| crystal | space group | functional | magnetization M [μ_B/atom] |
|---|---|---|---|
| CdIn₃AsTe₄ | P1 | HSEsol | 0.0 |
| Ni₂GeO₄ | Pnma | r2SCAN+U | 0.0 |
| Ir6Al2B | Fm-3m | r²SCAN | 0.0 |
| chalcopyrite MgGeAs₂ | - | r2SCAN+rVV10 | 0.0 |
| Mn₇SiO₁₂ | I4₁/acd | r²SCAN | 1.4 |
| SrAgGe2 | Cmcm | r²SCAN | 0.0 |
| Ba2MnTiO5 | Ima2 | r2SCANh | 0.0 |
| PtIrTe₃ | R3̄m | vdW-DF3-opt2 | 0.0 |
| MnPd₃O₆ | Cmmm | r2SCAN+U | 0.0 |
| LaNiC2 | Amm2 | r²SCAN | 0.0 |
| Na₂Mg₂(SO₄)₃ | C2/c | r²SCAN | 0.0 |
| Ti4Al2CO | P-3m1 | HSE | 0.0 |